DFT results

Calculations on FeTe2O5Br [P21/c] with DFT-HSE06 yield a max abs(m) in Fe atomic spheres of 3.98 μB and a max abs(m) in O atomic spheres of 0.14 μB. When FeTe2O5Br (P21/c) is measured, the ordered moment is 4.02 μB (single crystal, for Fe, amplitude of incommensurate modulated moment, combined 1.8 K and 5 K data, neutron diffraction). With r2SCAN+rVV10, we obtain for C10H8N2O [P-1] a number of electrons in occupied 2p states per C atom of 2.7, a C 2p-band center vs. VBM (occupied states) of -5.29 eV, a number of electrons in occupied 1s states per H atom of 0.7, a H 1s-band center vs. VBM (occupied states) of -5.53 eV, a number of electrons in occupied 2p states per O atom of 4.2 and an O 2p-band center vs. VBM (occupied states) of -6.26 eV.